Simulation summary

r2SCAN meta-GGA gives YSc2Ni (Immm, no. 71) an average Bader volume of Y of 19.6 Å³, an average Bader volume of Sc of 17.2 Å³ and an average Bader volume of Ni of 30.2 Å³.
r²SCAN+rVV10 predicts that K2PbBi2 (C2/m, no. 12) has an average Bader volume of K of 24.0 Å³, an average Bader volume of Pb of 39.6 Å³ and an average Bader volume of Bi of 50.6 Å³.